Q: What does r²SCAN+rVV10 give for the band of the antisymmetric C-H stretch of CH3 bonded to N (the higher in wavenumber of 2 such; 3 modes per cell) at the reacting site before the step O-Hf(C5H5)(NMe2)2* → O-HfH(C5H5)(NMe2)* + MeN=CH2 (earlier: HfCp(NMe2)3 binds at O-H and loses NMe2 as HNMe2) on OH-terminated α-cristobalite SiO2(101) with 4.9 single Si-OH groups per nm² (1.6 nm² cell)?
A: The avg. bond length (stretching bonds) is 1.092 Å and the Cartesian force constant of the bonded pair projected onto the bond axis is 29.9 eV/Å².